r²SCAN + SOC predicts that delta-tantalum mononitride [Fm-3m] (r2SCAN structure) (remark: the lattice has imaginary phonons at 295 K in one or more functionals) has an average Fermi velocity of 10.8 ×10⁵ m/s. r²SCAN + SOC gives Ag2GeLi [Fm-3m] (r2SCAN structure) an average Fermi velocity of 10.9 ×10⁵ m/s.